Simulation summary

Compound; Space group; Method; Remark; Result
TiMo2CN2; P-6m2; SevenNet-0 (machine-learned potential); without LO-TO splitting; ω_max(Γ) 589 1/cm
dilithium cyanamide (Li2CN2); I4/mmm; hybrid DFT (HSE06); -; calculated band gap 4.93 eV